Zr2TiAu in P4/mmm, #123, (1 1 0) surface, film 8.8 angstroms in thickness by vdW-DF (remark: doubtful: it includes the strain energy of another functional's geometry) -> surface formation energy 1.64 J/m²
RhPd8 in I4/mmm, #139, (1 1 0) surface, film 11.6 angstroms in thickness by vdW-DF2 (remark: doubtful: it includes the strain energy of another functional's geometry) -> surface formation energy 1.07 J/m²